First-principles data

Compound	System	Theory	Remark	Result
hydroxylated α-Al2O3(0001) surface bearing 15.3 bridging OH per nm²	reaction O-H* + SiMe(OMe)3 → O-SiMe(OMe)2* + MeOH (first ligand exchange), 1.37 nm² cell	r²SCAN+rVV10	-	length of the new Si-O bond in the product 1.61 Å
bare TiO2(101) in the anatase structure	reaction SiH(NMe2)3 → SiH(NMe2)2* + NMe2* (dissociative adsorption), 1.16 nm² cell	r²SCAN+rVV10	-	length of the new Si-O bond in the product 1.66 Å; length of the new N-Ti bond in the product 1.90 Å
Si0.5Ge0.5(100) surface with OH on the Si atom and H on the Ge atom of every dimer, on alternating sides of the dimer row	etch step (*GeH)(*Si)2Si(OH) + H2O(g) + H2O(g) → (*GeH)(*Si)Si(OH)2 + *SiH + H2O(g) (H2O breaking the Si-Si back bond, with a second H2O as the proton's relay), at the Si that starts bonded to O at 1.66, Si at 2.35, Si at 2.36 and Ge at 2.47 Å, whose 2.36 Å bond breaks, 1.22 nm² cell	r²SCAN+rVV10	one random arrangement of the alloy	length of the new Si-O bond in the product 1.65 Å; length of the new Si-H bond in the product 1.49 Å
α-cristobalite SiO2(101) slab with 4.9 single Si–OH groups per square nanometer of surface	reaction O-SiH(NMe2)2* + glycol → O-SiH(NMe2)(OCH2CH2OH)* + HNMe2 (co-reactant's ligand exchange; following O-H* + SiH(NMe2)3 → O-SiH(NMe2)2* + HNMe2; the grafted Si is bonded to one O of the surface), 1.63 nm² cell	r²SCAN+rVV10	-	length of the new Si-O bond in the product 1.68 Å; length of the new H-O bond in the product 0.97 Å
β-Si3N4(10-10) (NH2: 4.5 nm⁻², NH: 4.5 nm⁻²)	etch step (*N)2Si(OH)2 + H2O(g) → (*N)Si(OH)3 + *NH (H2O breaking the Si-N back bond, with a neighbouring group of the surface as the proton's relay; once the site has reacted with 1 H2O), 1.32 nm² cell	r²SCAN+rVV10	-	length of the new Si-O bond in the product 1.61 Å; length of the new N-H bond in the product (shorter of two) 1.01 Å; length of the new N-H bond in the product (longer of two) 1.02 Å
hydroxylated m-HfO2(-111) (2.3 terminal OH nm⁻², 2.3 bridging OH nm⁻²)	reaction O-H* + SiH3Cl → O-SiH3* + HCl (first ligand exchange), 1.31 nm² cell	r²SCAN+rVV10	other bonds change too	length of the new Si-O bond in the product 1.64 Å